## CsHSO4 (#14), -0.8% uniaxial deformation along [100]
PBEsol results
longest H bond length in the first coordination shell: 1.076 Å
⟨ε_⊥⟩: 0.178 %

## LiHS (#26), -2% uniaxial deformation along [010]
PBEsol results
longest H bond length in the first coordination shell: 1.359 Å
⟨ε_⊥⟩: 0.367 %

## TiOHCl (Pmm2), -0.8% biaxial strain in the (001) plane
PBEsol results
longest H bond length in the first coordination shell: 0.995 Å
out-of-plane strain normal to (001): 0.425 %

## CoSnH3 (#63), -1.5% uniaxial deformation along [001]
PBE+D3(BJ) results
longest H bond length in the first coordination shell: 1.630 Å
⟨ε_⊥⟩: 0.269 %

## EuH2 (Pnma), -0.75% biaxial strain in the (001) plane
PBEsol results
longest H bond length in the first coordination shell: 2.898 Å
out-of-plane strain normal to (001): 0.496 %

## γ-AlH3, +1% uniaxial deformation along [100]
PBEsol results
longest H bond length in the first coordination shell: 1.761 Å
⟨ε_⊥⟩: -0.243 %